Formula & Space group & Case & Functional & Calculated maximum gap around the Fermi energy [eV] & Calculated HOMO-LUMO gap [eV] \\
\hline
monoclinic ordered Hf$_{0.5}$Zr$_{0.5}$O$_2$ & Pc, No. 7 & neutral zirconium vacancy, calculated in a cell of 24 atoms & TPSS & 3.914 & 0.000 \\